DFT results

* cobalt gallium germanide Co₂GaGe₂ (space group P3̄m1): r2SCAN formation energy per atom -0.08 eV per atom